compound  space group  system  theory  result
orthorhombic SiP2  Pnma  -  r²SCAN+D3(BJ)  lattice parameter along the a axis 10.11 Å; length of lattice vector b 3.434 Å; cell parameter along the c axis 14.03 Å
GaAuZr  -  thin (110)-oriented layer, about 13 Å thick  DFT (PBEsol)  lattice parameter along the a axis 4.401 Å; length of lattice vector b 6.224 Å; mean nearest-neighbour (NN) spacing 2.655 Å; thickness excluding van der Waals radii 11.02 Å
tetragonal NbScAs  P4/nmm  Mo substitutional on Nb (Mo_Nb), 1 in 8  DFT (r2SCAN)  lattice parameter along the a axis 3.843 Å; cell parameter along the c axis 7.435 Å; ⟨dNN⟩ (dopant site, 8-fold coordination) 2.719 Å; volume change per atom -0.880 %
tetragonal Bi2MgO6  P4_2/mnm  Nb substitutional on Mg (Nb_Mg), 1 in 4  DFT (r2SCAN)  lattice parameter along the a axis 4.898 Å; cell parameter along the c axis 9.964 Å; ⟨dNN⟩ (dopant site, 6-fold coordination) 2.006 Å; volume change per atom 4.431 %